Computed values

c-In2O3, O interstitial, spin-1/2 center with charge -1 and roughly C1 symmetry | r2SCAN on HSE06 geometries (remark: this charge is never the stable one) | spin population summed over all In atoms: -0.01 electrons | spin population summed over all O atoms: 1.01 electrons
nitrogen incorporated in place of oxygen in an amorphous oxide of In, Ga and Zn in the atomic ratio 10:1:1, 3-fold O site, pre-defect bonds to In of 2.07/2.10/2.16 Å | r2SCAN (remark: a learned potential made the glass; not checked against measurements, and a related check on crystals missed; one site in one model; in a larger cell the conduction band may take its electrons) | charge-state transition level (+1/-1) referenced to the VBM: 1.02 eV
α-quartz GeO2 in P3121, Cl on O's site | r2SCAN | unpaired electron number in the q = +1 state: 0.0 | unpaired electron number in the q = 0 state: 1 | unpaired electron number in the q = -1 state: 0.0
Br/Ge(100), coverage 1.6 Br nm⁻², adsorbed on the clean p(2×2) buckled-dimer reconstruction, reaction Br(g) → Br(surface), cell area 1.28 nm² | RPBE//r2SCAN+rVV10 (remark: r2SCAN+rVV10 missed its lab check on metals) | mean energy of reaction for building up this coverage from zero: -2.67 eV
titanium boride TiB2 in P6/mmm, interstitial Ag | RPBE on r2SCAN geometries (remark: not checked against measurements; may not be converged with the cell's size; it pushes an atom of B off its site) | E_sol(Ag) vs. bulk Ag: 11.59 eV
bare molybdenum(110), reaction MoO2Cl2 → MoOCl2* + O* at a full inhibitor layer of pyrrole (bound by pyrrole → C4H4N* + ½ H2; 4.6 per nm²), lateral cell area 1.54 nm², under 10 Pa of gas | transition-state theory on rev-vdW-DF2//r2SCAN+rVV10 (remark: not checked against measurements; from a constrained structure, not a true saddle; includes a rearrangement of the surface; the adsorbed precursor is ionized, so this holds only at about one per cell; the inhibitors move aside, over an unknown barrier; the product can fall back, so it assumes a further step that takes 1 s; the top may be a constrained point on the way into the layer; with estimated vibrations) | log10 of the net rate per site in s⁻¹ at 250 °C, ignoring competing reactions: -0.4 | log10 of the net rate per site in s⁻¹ at 400 °C, ignoring competing reactions: -3.5 | log10 of the net rate per site in s⁻¹ at 550 °C, ignoring competing reactions: -5.4
2×1-reconstructed Si(100) with both atoms of each dimer terminated by one H apiece, SiCl4 adsorbed, lateral cell area 1.18 nm², under 10 Pa of gas | transition-state theory on optB88-vdW//r2SCAN+rVV10 (remark: not checked against measurements) | log10 of the equilibrium fractional coverage by the intact molecule at 250 °C, ignoring reactions: -8.4
Ge3≡Ge• dangling bond near the SiO2/Ge(001) interface, 0.7 Å into the Ge from interface 1, total charge +1, reaction: Ge-H + H on an anion → bare Ge + H2 | HISS (remark: one path at one site in one model; the reactants have a lower arrangement; not checked against measurements) | forward reaction barrier: 0.78 eV | total-energy change from initial to final state: 0.39 eV